Simulation summary

Hf2Zr2O [P4/mmm] / r²SCAN / permittivity at 633 nm (ε1): 2.9 / permittivity at 633 nm (ε2): 29
Zr2NiPt [Amm2] / r²SCAN / permittivity at 633 nm (ε1): 0.81 / permittivity at 633 nm (ε2): 19